Q: What does r2SCAN+U give for CsK2PuCl6 (R3)?
A: The volume is 36.9 Å³ per atom.

Task: estimate the DFT (r2SCAN) result for TiTaPt₂ (P4/mmm).
Answer: volume 15.7 Å³ per atom